Calculated properties

A C atom (in C4H10GaO; bonded to 3 H and C; one of 2 alike) of the adsorbed product of the step O-GaEt2* + N2O → O-GaEt(OEt)* + N2 (earlier: GaEt3 binds at O-H and loses Et as C2H6) on hydroxylated β-Ga2O3(010) at a terminal OH coverage of 5.8 nm⁻² and a bridging OH coverage of 5.8 nm⁻² (0.73 nm⁻² coverage) was studied in PBEsol ΔSCF on r2SCAN+rVV10 geometries (remark: its lab check passed, but had no case like this; the product may have lower forms), where its C 1s BE (vs. E_vac of the adsorbate-free surface, one-point calibration to experiment) equals 290.01 eV.
Within HSE06 ΔSCF on r2SCAN+rVV10 geometries, a C atom (in C6H16N2Zr; bonded to 3 H and N; one of 2 alike) of the adsorbed product of the step O-H* + O-Zr(NEtMe)3* → (O)2Zr(NEtMe)2* + HNEtMe (earlier: Zr(NEtMe)4 binds at O-H and loses NEtMe as HNEtMe) on OH-terminated amorphous SiO2 (4.1 OH nm⁻²) (0.69 nm⁻² coverage) (remark: its lab check passed, but had no case like this; one small patch, and a learned potential made the glass; the surface is metastable, as it has a lower form; the product may have lower forms) is found to have a C 1s BE (vs. E_vac of the adsorbate-free surface, one-point calibration to experiment) of 290.82 eV.
A C atom (bonded to 3 H and N) of intact adsorbed HNEtMe on OH-terminated amorphous HfO2 (6.7 OH nm⁻²) (0.84 nm⁻² coverage) was studied in PBEsol ΔSCF on r2SCAN+rVV10 geometries (remark: its lab check passed, but had no case like this; one small patch, and a learned potential made the glass), where its C 1s BE (vs. E_vac of the adsorbate-free surface, one-point calibration to experiment) equals 290.34 eV.
A C atom (bonded to 2 H and 2 C, and to W of the surface) of intact adsorbed butanal on pristine W(110) (0.88 nm⁻² coverage) was studied in RPBE ΔSCF on r2SCAN+rVV10 geometries (remark: its lab check passed, but had no case like this), where its BE(C 1s) relative to the Fermi edge with single-line experimental calibration equals 285.17 eV.
A C atom (bonded to 3 C and O) of intact adsorbed tBuOH on bare Pnma-NiSi(010) (shortest cell edge along b) (0.89 nm⁻² coverage) was studied in PBEsol ΔSCF on r2SCAN+rVV10 geometries (remark: its lab check passed, but had no case like this; the thin slab distorts; the surface is metastable, as it has a lower form), where its BE(C 1s) relative to the Fermi edge with single-line experimental calibration equals 287.35 eV.
A C atom (bonded to 2 H, N and C; one of 3 alike) of intact adsorbed NEt3 on pristine Co(0001) (1.19 nm⁻² coverage) was studied in RPBE ΔSCF on r2SCAN+rVV10 geometries (remark: its lab check passed, but had no case like this; the hole is probably overscreened in this small cell), where its BE(C 1s) relative to the Fermi edge with single-line experimental calibration equals 285.90 eV.
A C atom (bonded to O and 2 C, and to C of the surface; one of 2 alike) of intact adsorbed acetylacetone (enol) on clean 4H-SiC(11-20) surface (0.93 nm⁻² coverage) was studied in r2SCAN ΔSCF on r2SCAN+rVV10 geometries (remark: at best metastable, as a reacted form is lower), where its C 1s BE (vs. E_vac of the adsorbate-free surface, one-point calibration to experiment) equals 291.83 eV, its C 1s core-level shift with respect to the substrate line equals 4.03 eV, its ΔBE_initial(C 1s) vs. substrate peak equals 3.21 eV and its final-state relaxation term in BE(C 1s) − BE(substrate C 1s) equals 0.82 eV.
Within HSE06 ΔSCF on r2SCAN+rVV10 geometries, a C atom (in C2H6ClSi; bonded to 3 H and Si; C-Si 1.83 Å) of reacted SiMe2Cl2 (split into C2H6ClSi (on O) and Cl (on Al)) on clean (0001) face of Al2O3 in the alpha phase (0.73 nm⁻² coverage) (remark: its lab check passed, but had no case like this; other products may be lower) is found to have a C 1s BE (vs. E_vac of the adsorbate-free surface, one-point calibration to experiment) of 288.58 eV.
Within RPBE ΔSCF on r2SCAN+rVV10 geometries, a C atom (in C2H5Ga; bonded to 3 H and C) of reacted GaEt3 (split into C2H5Ga (on Pd) and 2 × C2H5 (on Pd)) on bare Pd(111) (coverage 0.95 per nm²) (remark: its lab check passed, but had no case like this; other products may be lower; a charge-transfer final state, so the main line may lie higher) is found to have a BE(C 1s) relative to the Fermi edge with single-line experimental calibration of 284.75 eV.
A C atom (in a molecule with no bond to the surface; bonded to 3 H and C; one of 2 alike) of intact adsorbed Hf(MeCp)2Me(OMe) on (0001) surface of β-Si3N4 with NH2 and NH coverages of 6.0 and 6.0 nm⁻² (0.67 nm⁻² coverage) was studied in r2SCAN ΔSCF on r2SCAN+rVV10 geometries (remark: its lab check passed, but had no case like this), where its C 1s BE (vs. E_vac of the adsorbate-free surface, one-point calibration to experiment) equals 289.17 eV.
Within r2SCAN ΔSCF on r2SCAN+rVV10 geometries, a C atom (in C4H13N2OTi; bonded to 3 H and N; C-N 1.44 Å; one of 2 alike) of the adsorbed product of the step O-Ti(NMe2)3* + H2O → O-Ti(NMe2)2(OH)* + HNMe2 (earlier: Ti(NMe2)4 binds at O-H and loses NMe2 as HNMe2) on OH-terminated amorphous Ta2O5 (4.7 OH nm⁻²) (0.79 nm⁻² coverage) (remark: its lab check passed, but had no case like this; one small patch, and a learned potential made the glass; the surface is metastable, as it has a lower form; the product may have lower forms) is found to have a C 1s BE (vs. E_vac of the adsorbate-free surface, one-point calibration to experiment) of 290.57 eV.
A C atom (in C9H24HfN3; bonded to 3 H and N; one of 3 alike) of the adsorbed product of the step O-H* + Hf(NEtMe)4 → O-Hf(NEtMe)3* + HNEtMe on hydroxylated hexagonal La2O3(0001), with 10.0 OH per nm² (coverage 0.83 per nm²) was studied in PBEsol ΔSCF on r2SCAN+rVV10 geometries (remark: its lab check passed, but had no case like this; one of several forms of this termination; the surface is metastable, as it has a lower form; the product may have lower forms; a little less sure, as it converged slowly), where its C 1s BE (vs. E_vac of the adsorbate-free surface, one-point calibration to experiment) equals 289.24 eV.
Within HSE06 ΔSCF on r2SCAN+rVV10 geometries, a C atom (in C6H18N3V; bonded to 3 H and N; one of 6 alike) of the adsorbed product of the step Si-H* + V(NMe2)4 → Si-V(NMe2)3* + HNMe2 on H–Si(100)(2×1) with one Si–H bond per dimer atom (0.85 nm⁻² coverage) (remark: its lab check passed, but had no case like this; the product may have lower forms) is found to have a C 1s BE (vs. E_vac of the adsorbate-free surface, one-point calibration to experiment) of 290.60 eV.
A C atom (in C6H15InN; bonded to 3 H and In) of the adsorbed product of the step O-H* + InMe2(dmp) → O-InMe(dmp)* + CH4 (dmp = 3-dimethylaminopropyl) on hydroxylated wurtzite ZnO(0001) with a bridging OH density of 5.6 × 10¹⁴ cm⁻² (0.92 nm⁻² coverage) was studied in PBEsol ΔSCF on r2SCAN+rVV10 geometries (remark: its lab check passed, but had no case like this; the slab has an unscreened polarization field; the slab's own field lowers the top's lines by roughly 0.2 eV against the substrate's; the product may have lower forms), where its C 1s BE (vs. E_vac of the adsorbate-free surface, one-point calibration to experiment) equals 287.27 eV.
Within r2SCAN ΔSCF on r2SCAN+rVV10 geometries, a C atom (bonded to H and 2 C, and to 2 Mo of the surface; one of 3 alike) of intact adsorbed MgCp2 on pristine Mo(110) (0.89 nm⁻² coverage) (remark: its lab check passed, but had no case like this; partly dissociated, with a bond stretched by over 18%) is found to have a BE(C 1s) relative to the Fermi edge with single-line experimental calibration of 284.11 eV.
A C atom (in C4H11NSi; bonded to 3 H and C; one of 2 alike) of reacted SiH3(NEt2) (split into C4H11NSi (on Ir and O), OH (with O from the slab, with no bond to the surface) and H (on Ir)) on 0.25 ML O(fcc)/Ir(111)-(2×2) (0.98 nm⁻² coverage) was studied in r2SCAN ΔSCF on r2SCAN+rVV10 geometries (remark: its lab check passed, but had no case like this; other products may be lower; the hole is probably overscreened in this small cell), where its BE(C 1s) relative to the Fermi edge with single-line experimental calibration equals 284.60 eV.
Within r2SCAN ΔSCF on r2SCAN+rVV10 geometries, a C atom (bonded to 3 H and C; one of 2 alike) of intact adsorbed acetylacetone (enol) on bare bixbyite In2O3(111) (coverage 0.56 per nm²) (remark: at best metastable, as a reacted form is lower) is found to have a C 1s BE (vs. E_vac of the adsorbate-free surface, one-point calibration to experiment) of 289.67 eV.
Within r2SCAN ΔSCF on r2SCAN+rVV10 geometries, a C atom (bonded to 3 H and Si; one of 2 alike) of intact adsorbed SiMe2(NMe2)2 on bare Cu2O(111) (coverage 0.81 per nm²) (remark: its lab check passed, but had no case like this; another termination may be more stable; the surface is metastable, as it has a lower form) is found to have a C 1s BE (vs. E_vac of the adsorbate-free surface, one-point calibration to experiment) of 289.71 eV.
Within PBEsol ΔSCF on r2SCAN+rVV10 geometries, a C atom (in C2H6Al; bonded to 3 H and Al; C-Al 1.99 Å) of the adsorbed product of the step O-H* + AlMe3 → O-AlMe2* + CH4 on hydroxyl-terminated bixbyite Y2O3(111) with 3.1 bridging OH groups per square nanometer (0.52 nm⁻² coverage) (remark: its lab check passed, but had no case like this; the product may have lower forms) is found to have a C 1s BE (vs. E_vac of the adsorbate-free surface, one-point calibration to experiment) of 287.58 eV.
A C atom (in CH3Al; bonded to 3 H and Al) of the adsorbed product of the step AlMe2* → AlMe* + Me* (earlier: AlMe3 monomer dissociates at its bond to Me) on pristine p(2×2)-reconstructed Ge(100) with buckled dimers (0.78 nm⁻² coverage) was studied in r2SCAN ΔSCF on r2SCAN+rVV10 geometries (remark: its lab check passed, but had no case like this; the product may have lower forms), where its C 1s BE (vs. E_vac of the adsorbate-free surface, one-point calibration to experiment) equals 288.23 eV.
Within RPBE ΔSCF on r2SCAN+rVV10 geometries, a C atom (bonded to H, 2 C and Hf; one of 8 alike) of intact adsorbed Hf(MeCp)2Me(OMe) on Ru(0001) with a quarter monolayer of atomic oxygen adsorbed at hcp hollows in a (2×2) arrangement (0.57 nm⁻² coverage) (remark: its lab check passed, but had no case like this; at best metastable, as a reacted form is lower) is found to have a BE(C 1s) relative to the Fermi edge with single-line experimental calibration of 284.49 eV.
A C atom (in C4H10Ga; bonded to 3 H and C; one of 2 alike) of reacted GaEt3 (split into C4H10Ga (on Al and N) and C2H5 (on Al)) on bare AlN(10-10) surface (1.08 nm⁻² coverage) was studied in r2SCAN ΔSCF on r2SCAN+rVV10 geometries (remark: its lab check passed, but had no case like this; other products may be lower), where its C 1s BE (vs. E_vac of the adsorbate-free surface, one-point calibration to experiment) equals 290.39 eV.
Within r2SCAN ΔSCF on r2SCAN+rVV10 geometries, a C atom (bonded to 3 F and C; one of 2 alike) of intact adsorbed hexafluoroacetylacetone (enol) on pristine Cu(100) (0.99 nm⁻² coverage) (remark: its lab check passed, but had no case like this) is found to have a BE(C 1s) relative to the Fermi edge with single-line experimental calibration of 291.42 eV.
Within HSE06 ΔSCF on r2SCAN+rVV10 geometries, a C atom (in C6H16HfN2; bonded to 3 H and C; 2.7 Å above the adsorbate-free surface's top heavy atom) of the adsorbed product of the step O-H* + O-Hf(NEtMe)3* → (O)2Hf(NEtMe)2* + HNEtMe (earlier: Hf(NEtMe)4 binds at O-H and loses NEtMe as HNEtMe) on OH-terminated amorphous InGaZnO4 (6.9 OH nm⁻²) (0.86 nm⁻² coverage) (remark: its lab check passed, but had no case like this; one small patch, and a learned potential made the glass; the surface is metastable, as it has a lower form; the product may have lower forms) is found to have a C 1s BE (vs. E_vac of the adsorbate-free surface, one-point calibration to experiment) of 290.43 eV.